Computed values

* BiCu$_3$Fe$_4$O$_{12}$ (Im$\bar{3}$, no. 204): r²SCAN+U density ρ 6.66 g/cc, E$_{hull}$ (compound itself excluded from the hull) 18 meV per atom
* L12 VCo$_3$: r2SCAN meta-GGA density ρ 8.73 g/cc, E$_{hull}$ (compound itself excluded from the hull) 42 meV per atom, E$_{coh}$ per atom 4.75 eV/atom, total density of states (TDOS) at E$_F$ 0.66 per eV per atom